Calculated properties

With DFT-r2SCAN, we obtain for nitrogen replacing oxygen in rutile tin dioxide (charge -1, C2v symmetry, atom: the defect's N, with 3 Sn as neighbours) a single-atom (Einstein) wavenumber (stiffest axis, with all other atoms held) of 843 cm-1, a single-atom (Einstein) wavenumber (middle axis, with all other atoms held) of 690 cm-1 and a single-atom (Einstein) wavenumber (softest axis, with all other atoms held) of 263 cm-1. With r²SCAN+rVV10, we obtain for polar orthorhombic (Pca21) HfO₂ with Si on 3.12% of the cation sites and Ce on 3.12% of the cation sites (0 GPa, Hf₃₀SiCeO₆₄ quasirandom supercell, single configuration, single domain, 1-axis on the long axis, 3-axis on the polarization vector as defined from cubic fluorite) (remark: not checked against measurements) a piezoelectric constant d33,f of a clamped film (along c) of -3.94 pm/V. Calculations on Al(CH₃)Cl₂(ad) → Al(CH₃)Cl(ad) + Cl(ad) on Al/Co-terminated CoAl(110) precovered with 13.2 × 10¹⁴ Al atoms/cm² (surface cell area 0.91 nm²) with RPBE//rev-vdW-DF2 (remark: a bond is so stretched that an adsorbate may be little more than its pieces; the saddle has no imaginary mode on a rigid slab; a reactant or product has no intact minimum; further bonds break past the saddle) yield an activation barrier from the adsorbed reactant of 0.12 eV. Calculations on a Ga atom (bonded to 4 O; 2.47 Å from the defect) at interstitial H (charge -1; as a hydroxyl; nearest metals Ga at 2.5 Å, Zn at 2.5 Å, Zn at 2.5 Å, Ga at 3.0 Å and Ga at 3.0 Å) in a-GaZnO (Ga:Zn = 2:1) with DFT-r2SCAN (remark: not checked against measurements; a learned potential made the glass; metals trap two of the electrons; includes a lasting rearrangement of the glass; without the cell's charged background, about 0.2 eV higher per unit of positive charge; with the core hole its sign may differ) yield an initial-state Ga 1s binding-energy shift (relative to its element's mean in the defect-free film) of 0.03 eV and an initial-state Ga 1s binding-energy shift (relative to the same atom without the defect) of 0.21 eV. Calculations on a surface Hf atom (bonded to 6 O, and to O of the adsorbate; 3.1 Å below the adsorbate-free surface's top heavy atom) beside the adsorbed product of the step O-H* + AlMe2(OiPr) → O-AlMe(OiPr)* + CH4 on a-HfO₂ (6.7 OH/nm²) (adsorption density 0.84 nm⁻²) with HSE06 ΔSCF on r²SCAN+rVV10 geometries (remark: its lab check passed, but had no case like this; one small patch, and a learned potential made the glass; its calibration, in a metal, may not carry over; the product may have lower forms; less sure for a transition metal in a compound) yield a core-level Hf 4f7/2 binding energy (from the vacuum level of the adsorbate-free surface, calibrated to one measured line) of 21.10 eV. Calculations on Sn migration by the vacancy mechanism in IrSi (Pnma) (on Si's site, paired with a vacancy of Si, axes b < a < c) with PBEsol on r²SCAN geometries (remark: the same calculation in r2SCAN missed its lab check; an upper bound) yield an activation energy of diffusion at a fixed vacancy concentration of 1.21 eV. Calculations on the reaction Ni(CH2CHCH2)(Cp)* → Ni(cyclo[CCHCHCHCH])(CH2CHCH2)* + H* on Al-terminated Ni2Al3(10-11) with rev-vdW-DF2 (remark: this method puts whole depositions too far uphill; an adsorbate's ring lies on the surface, and has nearly left its metal) yield a reaction energy (each species adsorbed separately) of -2.56 eV. Calculations on the reaction O-Sb(OEt)2* + H2O → O-Sb(OH)(OEt)* + EtOH (co-reactant's ligand exchange; following O-H* + Sb(OEt)3 → O-Sb(OEt)2* + EtOH; the grafted Sb is bonded to one O of the surface) on α-cristobalite SiO₂(101) with 4.9 single Si-OH groups per nm² (1.63 nm² surface cell) with transition-state theory on rev-vdW-DF2//r²SCAN+rVV10 (remark: r2SCAN+rVV10 missed its lab check on barriers; the products lie above the transition state) yield a log10 of the rate of crossing the barrier in s⁻¹ (from the gas at 1 Torr, per free site, 100 °C) of -0.1, a log10 of the rate of crossing the barrier in s⁻¹ (from the gas at 1 Torr, per free site, 200 °C) of 0.3, a log10 of the rate of crossing the barrier in s⁻¹ (from the gas at 1 Torr, per free site, 300 °C) of 0.6, a log10 of the rate of crossing the barrier in s⁻¹ (from the gas at 1 Torr, per free site, 400 °C) of 0.8, a log10 of the rate constant of crossing the barrier in s⁻¹ (from the adsorbed state, 100 °C) of 1.9 and a log10 of the rate constant of crossing the barrier in s⁻¹ (from the adsorbed state, 200 °C) of 4.2.